Simulation summary

KAgC2 (P4/mmm) by r2SCAN -> energy of formation 0.26 eV per atom
TaGeSi (Fdd2) by PBEsol -> energy of formation -0.38 eV per atom
BaPtIn$_3$ (I4mm) by r²SCAN+D3(BJ) -> energy of formation -0.68 eV per atom
AlCrH₆ (R3̄, #148) by PET-OMat-S (machine-learned potential) -> energy of formation 0.12 eV per atom
Ca$_2$Zn$_2$Al (Immm) by SCAN+rVV10 (remark: doubtful: it includes the strain energy of another functional's geometry) -> energy of formation -0.34 eV per atom
MoRu$_2$Si (P4/mmm) by r2SCAN -> energy of formation -0.38 eV per atom
Be$_3$CdSeTe$_3$ (R3m) by HSE06 (remark: doubtful: it includes the strain energy of another functional's geometry) -> energy of formation -0.50 eV per atom
Pb$_3$Cd$_2$S$_2$Se$_3$ (R3m) by r²SCAN+rVV10 -> energy of formation -0.69 eV per atom
Au$_2$CuPS$_4$ (I$\bar{4}$) by HSE06 (remark: doubtful: it includes the strain energy of another functional's geometry) -> energy of formation -0.12 eV per atom
TaGe (P$\bar{6}$m2) by r2SCAN -> energy of formation -0.12 eV per atom
Hf$_6$CNO (P312) by MS-B86bl -> energy of formation -1.16 eV per atom
LaOsGe$_3$ (I4mm) by HSE06 -> energy of formation -0.59 eV per atom
BaCa$_2$Zn (P4/mmm) by HSE06 -> energy of formation -0.06 eV per atom
Rh2Ni2MgIn3 (Fmmm) by MACE-MPA-0 (machine-learned potential) -> energy of formation -0.32 eV per atom
CsScS$_2$ (C2/c) by r2SCAN -> energy of formation -1.89 eV per atom
Ta$_2$W (C2/m) by PET-OMat-S (machine-learned potential) -> energy of formation -0.06 eV per atom